DFT (PBEsol) gives La₂Y₂PtCu₃ (Pmm2) a density of states within about 0.4 eV of the Fermi level of 0.868 states/eV per atom, a shear modulus (Hill average) of 20.91 GPa, a Young's modulus (Hill average) of 57.09 GPa, a highest zone-centre vibration of the computed cell of 154.6 cm⁻¹, an energy of mixing from Y4PtCu3 and La4PtCu3 in the Pmm2 structure of 13.07 meV/atom and a Poisson's ratio (Hill average) of 0.365.
DFT (PBEsol) predicts that a Hf dopant on a Zr site in ZrInSeS (R3m) (1 out of 7) has a lattice constant a of 3.593 Å, a lattice constant c of 24.58 Å, a mean distance from the doped site to its 6 nearest neighbours of 2.596 Å and a change in volume per atom of 1.298 %.
DFT (PBEsol) gives Hf₄Se (I-42d) a formation energy of -0.5 eV per atom.
MS-PBEl gives the (010) face of MgCdHgS₃ (Imm2) (10.3 Å thick) an electron affinity of 4.0 eV.